tetragonal Ag₂HgSiO₄ (space group I4̄2m, tetragonal) was studied in BLYP, where its formation enthalpy equals -1.2 eV atom⁻¹. Within r2SCAN, orthorhombic Ba₃Y (space group Cmmm, orthorhombic) is found to have a formation enthalpy of 0.2 eV atom⁻¹. rhombohedral PbLa₂TiO₆ (space group R3̄, rhombohedral) was studied in SevenNet-0 (machine-learned potential), where its formation enthalpy equals -2.8 eV atom⁻¹. hexagonal Ta₂AlB (space group P6₃/mmc, hexagonal) was studied in PBEsol, where its formation enthalpy equals -0.5 eV atom⁻¹. tetragonal LiGaS₂ (space group I4̄2d, tetragonal) was studied in SevenNet-0 (machine-learned potential), where its formation enthalpy equals -1.0 eV atom⁻¹. trigonal La₃As₂S (space group P3̄m1, trigonal) was studied in PBEsol, where its formation enthalpy equals -1.8 eV atom⁻¹. Ba2SnS3 (space group P-3m1) was studied in LDA, where its formation enthalpy equals -1.6 eV atom⁻¹. Within MS-B86bl, CaPdP (space group P63/mmc) is found to have a formation enthalpy of -1.0 eV atom⁻¹. monoclinic NiIn₂S₄ (space group C2/m, monoclinic) was studied in BEEF-vdW, where its formation enthalpy equals -0.5 eV atom⁻¹. tetragonal Na₂Mg₂PSb (space group P4mm, tetragonal) was studied in BLYP, where its formation enthalpy equals -0.7 eV atom⁻¹. rhombohedral In₄NP₂As (space group R3m, rhombohedral) was studied in PBEsol, where its formation enthalpy equals 0.0 eV atom⁻¹. Within optB86b-vdW, monoclinic ZrHfSe₄ (space group C2/m, monoclinic) (remark: doubtful: it includes the strain energy of another functional's geometry) is found to have a formation enthalpy of -1.4 eV atom⁻¹.